Computed values

* HfSi$_{2}$ (Cmcm), Si excess of 0.2 at.%: r²SCAN + transition-state theory with r²SCAN vibrations (remark: this method missed its lab check on diffusion in compounds; a lower path may exist) diffusion activation energy Q of Hf along [100] for net transport, not tracer diffusion, at 300 °C 3.72 eV, lg D of Hf parallel to a at 100 °C, mass-transport diffusivity rather than tracer diffusivity, D in cm² s⁻¹ -52.0, lg D of Hf parallel to a at 300 °C, mass-transport diffusivity rather than tracer diffusivity, D in cm² s⁻¹ -34.4, lg D of Hf parallel to a at 400 °C, mass-transport diffusivity rather than tracer diffusivity, D in cm² s⁻¹ -29.6, a-axis diffusion prefactor D$_{0}$ for net transport of hafnium, not tracer 0.02 cm²/s, activation volume for net-transport (non-tracer) diffusion of Hf along the a axis 1.18 atomic volumes
* HfAl (Cmcm), at stoichiometry: RPBE + transition-state theory with r²SCAN vibrations (remark: the same calculation in r2SCAN missed its lab check on diffusion in compounds; a lower path may exist) diffusion activation energy Q of Hf along [100] for net transport, not tracer diffusion, at 300 °C 4.24 eV, lg D of Hf parallel to a at 100 °C, mass-transport diffusivity rather than tracer diffusivity, D in cm² s⁻¹ -57.2, lg D of Hf parallel to a at 300 °C, mass-transport diffusivity rather than tracer diffusivity, D in cm² s⁻¹ -37.2, lg D of Hf parallel to a at 400 °C, mass-transport diffusivity rather than tracer diffusivity, D in cm² s⁻¹ -31.6